First-principles data

polar orthorhombic (Pca21) Hf0.25Zr0.75O2 with Sr on 3.12% of the cation sites and compensating vacancies on 1.56% of the O sites, stress-free, one quasi-random Zr24Hf7SrO63 cell, lowest unconstrained path found for polarization reversal in 32 formula units by HSE06 on r²SCAN+rVV10 geometries (remark: not checked against measurements) → switching barrier 31.5 meV per formula unit
O vacancy in amorphous In-Ga-Sn-Zn oxide (In:Ga:Sn:Zn = 2:1:1:2), mean over sites by HSE06 + transition-state theory with r²SCAN prefactors (remark: a learned potential made the glass; not checked against measurements; leaves out hops that are too fast for the theory, which lowers the mean) → log10 of the lowest-barrier hop's rate per second (charge +2, the vacancy moves, at 100 °C) 4.4, log10 of the lowest-barrier hop's rate per second (charge +2, the vacancy moves, at 250 °C) 6.8, log10 of the lowest-barrier hop's rate per second (charge +2, the vacancy moves, at 400 °C) 8.1
Si dangling bond (backed by three O) with added NH2 near the interface of SiO2 on Si(110), 4.3 Å into the amorphous SiO2 from interface 2 by HSE (remark: one site in one model; shallow levels aren't counted; a lower structure may be missing) → stable charge across the gap of Si 0.00 e
Ga-Y co-doped wurtzite AlN with 8.33% Ga and 8.33% Y on the cation sites, stress-free, one quasi-random Al40Ga4Y4N48 cell, uniform polarization reversal through the layered hexagonal structure by r²SCAN+rVV10 → spontaneous polarization (half the charge switched along c) 128.2 μC/cm², mean travel of the anions relative to the cations 1.182 Å, effective charge of an anion over its travel -2.97 e
a-Ga-Zn-O (cation ratio Ga:Zn = 1:5), O atom (neighbours Zn at 1.88 Å (which has 4 O), Zn at 1.89 Å (3 O), Zn at 1.95 Å (4 O), Zn at 2.09 Å (5 O); 2.82 Å from the defect) at interstitial H (charge -1; as H on metal; nearest metals Zn at 1.6 Å, Zn at 1.8 Å, Zn at 3.0 Å, Zn at 3.0 Å and Zn at 3.2 Å) by LAK ΔSCF on r²SCAN geometries (remark: not checked against measurements; a learned potential made the glass; usually not the lowest form at this charge; without the cell's charged background, about 0.2 eV higher per unit of positive charge) → core-level O 1s binding-energy shift (relative to its element's mean in the defect-free film) -0.45 eV
gaseous SiF(NH2)2, name: diamidofluorosilicon by binary-encounter-Bethe (BEB) theory on G0W0 levels//ωB97X-D3(BJ) (remark: not checked against measurements) → total electron-impact ionization cross section at 10 eV 0.197 Å², total electron-impact ionization cross section at 12 eV 0.620 Å², total electron-impact ionization cross section at 15 eV 1.46 Å², total electron-impact ionization cross section at 20 eV 3.29 Å², total electron-impact ionization cross section at 30 eV 6.21 Å², total electron-impact ionization cross section at 50 eV 8.83 Å²
m-zirconia, Cl_O–Mg_Zr, charge -2, spin 1/2, on the O site with 3 Zr at a mean 2.09 Å, about C1 symmetry, nucleus: Zr with 6 O at 2.12 to 2.29 Å and 1 Cl at 2.48 Å, with the most spin by PBEsol on HSE06 geometries (remark: hardly checked against measurements for such a metal; much of the isotropic part may be the PAW potential's error; the isotropic part is numerically unsure by about 3 MHz; the orbital term is left out, and may be large; the isotropic part lacks core polarization) → isotropic ⁹¹Zr hyperfine coupling a 36.6 MHz
silicon, Al_Si–Li_i, charge 0, C3v symmetry, atom: the defect's Li, with 1 Al and 9 Si as neighbours by r²SCAN → on-site force constant (stiffest axis, with all other atoms held) 4.34 eV/Å², on-site force constant (middle axis, with all other atoms held) 3.73 eV/Å², on-site force constant (softest axis, with all other atoms held) 3.67 eV/Å²
gas-phase reaction of RuCl4 with HN(CH3)2 to form Ru(N(CH3)2)Cl3 by proton transfer and HCl elimination by r²SCAN-D4//ωB97X-D3(BJ) (remark: the same calculation in ωB97M-V missed its lab check on activation energies; a ground state's spin is unsure) → activation enthalpy at 298 K (from separated reactants, singlet path) 3.5 kJ/mol
ordered AlSb0.125As0.875 (F-43m), Br substituting for As, ordered alloy, 24g Wyckoff site, 4-fold Al coordination, average bond length 2.47 Å by r²SCAN with HSE06 band edges → transition level above valence band (+2/0) 1.17 eV, transition level below conduction band (+2/0) 0.49 eV
a-In-Zn-O (cation ratio In:Zn = 5:1), In atom (bonded to 5 O at 2.07 to 2.28 Å) (the lower in coupling of 2 such), defect-free, quenched sample 6 by r²SCAN with semicore states (remark: such values missed their lab check, which had only other elements; a learned potential made the glass) → quadrupole coupling C_Q of ¹¹⁵In -251 MHz
gaseous AlH3(thf), name: trihydrido(tetrahydrofuran)aluminium by binary-encounter-Bethe (BEB) theory on G0W0 levels//ωB97X-D3(BJ) (remark: not checked against measurements) → electron-impact ionization rate coefficient (Maxwellian electrons, kT = 2 eV) 4.2e-16 m³/s, electron-impact ionization rate coefficient (Maxwellian electrons, kT = 3 eV) 3.4e-15 m³/s, electron-impact ionization rate coefficient (Maxwellian electrons, kT = 5 eV) 2.2e-14 m³/s, electron-impact ionization rate coefficient (Maxwellian electrons, kT = 10 eV) 1.2e-13 m³/s
additional O atom in a-W50Si20N30, in one cell, at the highest saddle of the easiest endless path, with nearby atoms Si 1.67, W 2.08, W 2.09, W 2.58 Å away, without zero-point energy by PBEsol on rescaled r²SCAN geometries (remark: not checked against measurements; for H in metallic glasses such barriers are mostly above the measured ones; a learned potential made the glass) → activation energy of permeation (per atom, from triplet O2 gas) -0.63 eV, activation energy of diffusion 2.30 eV
adsorbed Cu monomer at a type-B step (triangular microfacet) on Ni(111) by r²SCAN+rVV10 (remark: this method missed its lab check on metal adatoms) → adsorption energy at the step's foot, from the free atom (negative if bound) -3.935 eV
aluminum nitride, Y_Al–Zr_Al, in its lowest form at each charge by r²SCAN (remark: not checked against measurements) → lowest principal value of the elastic dipole (positive if it expands the crystal) (charge -1, Fermi level at the valence band top) 12.6 eV, middle principal value of the elastic dipole (positive if it expands the crystal) (charge -1, Fermi level at the valence band top) 40.3 eV, highest principal value of the elastic dipole (positive if it expands the crystal) (charge -1, Fermi level at the valence band top) 41.7 eV
platinum (Fm-3m), [010] step on the (100) surface, unreconstructed, one layer high, from the vicinal (701) surface with terraces 13.7 Å wide by LDA on rescaled PBEsol geometries (remark: the same calculation in r2SCAN+rVV10 missed its lab check) → step formation energy per period 269 meV, step formation energy per length 69.0 meV/Å
dimolybdenum carbide (Pbcn), ζ-Fe2N-type structure, axes a < c < b, in tension along [010], other stresses relaxed by GGA-PBEsol (remark: not checked against measurements; the functionals may not fail in the same way; in r2SCAN an instability sets in before the peak) → engineering tensile strain at the peak stress 37.5 %
heavily Tl-doped Si3Ge (P-4m2) with 6.25% substitution on the Ge sublattice (7.5×10²⁰ cm⁻³), ordered alloy, periodic array of neutral dopants, at the undoped r2SCAN lattice, no spin-orbit coupling by HSE06 on r²SCAN geometries (remark: not checked against measurements) → Fermi level below the valence band edge 0.261 eV, Fermi level below the conduction band edge 0.967 eV
amorphous In-Ga-Zn-O (In:Ga:Zn = 3:2:1), O atom (bonded to 3 In and 1 Ga; 2.55 Å from the defect) at interstitial H (charge +1; as a hydroxyl; nearest metals Ga at 2.5 Å, In at 2.6 Å, Ga at 2.6 Å, In at 2.7 Å and In at 2.8 Å) by r²SCAN (remark: not checked against measurements; a learned potential made the glass; without the cell's charged background, about 0.2 eV higher per unit of positive charge; with the core hole its sign may differ) → initial-state O 1s binding-energy shift (relative to its element's mean in the defect-free film) -0.11 eV, initial-state O 1s binding-energy shift (relative to the same atom without the defect) -0.05 eV
Co (P63/mmc), in tension along [10-11], other stresses relaxed by r²SCAN (remark: the same calculation in PBEsol missed its lab check; this functional wrongly puts hcp cobalt above fcc, which may make its peak early) → ideal tensile strength (first peak of the true stress) 8.19 GPa
Mg_6 cluster on the clean GaAs(110) surface, unreacted with the surface by r²SCAN+rVV10 (remark: this method missed its lab check; the flat form isn't level) → energy of the heaped or upright form less the flat-lying form 0.67 eV
clean Si-Co-Si trilayer-terminated CoSi2(111), surface Co atom (bonded to 7 Si, and to Cl of the adsorbate; 0.5 Å below the adsorbate-free surface's top heavy atom; one of 2 alike) beside intact adsorbed SnCl4, coverage 0.91 per nm² by RPBE ΔSCF on r²SCAN+rVV10 geometries (remark: its lab check passed, but had no case like this; partly dissociated, with a bond stretched by over 18%; at best metastable, as a reacted form is lower) → core-level Co 2p3/2 binding-energy shift (relative to the substrate's own line) -0.31 eV
TaSi2 (P6222), free-standing 0.78 nm thick (10-10) film, 11 atomic layers, both faces Si-terminated and cut 0.66 Å above the next Si layer, 300 K, current along [0001] by PBEsol on rescaled r²SCAN geometries (remark: not checked against measurements) → ballistic conductance per width (Fermi level shifted by -0.2 eV) 5.14 G₀/nm, ballistic conductance per width (Fermi level shifted by -0.1 eV) 3.82 G₀/nm, ballistic conductance per width (Fermi level shifted by +0.1 eV) 3.78 G₀/nm, ballistic conductance per width (Fermi level shifted by +0.2 eV) 3.21 G₀/nm
bixbyite yttrium oxide, Ni_Y defect, charge -2, spin 1/2, on the Y site with 6 O at a mean 2.28 Å, about C1 symmetry, nucleus: Ni with 3 O at 2.01 to 2.06 Å, part of the defect and with the most spin by DD-PBE0 on HSE06 geometries (remark: not checked against measurements) → quadrupole coupling eQVzz/h of ⁶¹Ni 34.4 MHz